formula; system; theory; remark; core-level Ni 2p3/2 binding-energy shift (relative to the substrate's own line) [eV]
pristine (010) facet of Pnma NiSi (smallest lattice constant b); "surface Ni atom (bonded to 5 Si, and to Ga of the adsorbate; 0.1 Å below the adsorbate-free surface's top heavy atom) beside intact adsorbed GaEt3, 0.89 nm⁻² coverage"; PBEsol ΔSCF on r2SCAN+rVV10 geometries; "its lab check passed, but had no case like this; the thin slab distorts; the surface is metastable, as it has a lower form; partly dissociated, with a bond stretched by over 18%; at best metastable, as a reacted form is lower"; -0.55